Computed values

When neodymium-doped HfO$_{2}$ in the polar Pca2_1 phase, Nd on 6.25% of cation sites with compensating V_O on 1.56% of O sites (stress-free, one quasi-random Hf30Nd2O63 cell, uniform polarization reversal with the polar and spacer layers swapping roles) is calculated with r2SCAN+rVV10 (remark: this method missed its lab check; another path to the same state is lower; real films switch at far lower fields), the intrinsic coercive field from the path's steepest slope (forward) is 15.7 MV/cm and the intrinsic coercive field from the path's steepest slope (backward) is 12.5 MV/cm.

When strontium-doped ZrO$_{2}$ in the polar Pca2_1 phase, Sr on 3.12% of cation sites with compensating V_O on 1.56% of O sites ((001) film at 0% biaxial strain, one quasi-random Zr31SrO63 cell, uniform polarization reversal with oxygen crossing the cation planes, through Pbcm) is calculated with DFT-PBEsol (remark: the same calculation in r2SCAN+rVV10 missed its lab check; real films switch at far lower fields), the intrinsic coercive field from the path's steepest slope (forward) is 15.3 MV/cm and the intrinsic coercive field from the path's steepest slope (backward) is 15.2 MV/cm.